Calculated properties

| formula | symmetry | system | functional | remark | result |
|---|---|---|---|---|---|
| In2Ga4PSbAs4 | Pm, #6 | - | PBE | - | E_f -0.26 eV/atom |
| intermetallic Ni3AuIn2 | I4mm, #107 | (100) slab, 7.8 Å thick film | r2SCAN | doubtful: it includes the strain energy of another functional's geometry | surface energy γ 1.20 J/m2 |